Computed values

C (Fd-3m), in shear on (001) along [110], other stresses relaxed
functional: r2SCAN
C–C distance for the most elongated C–C neighbor pair under 17.5% shear strain: 1.711 Å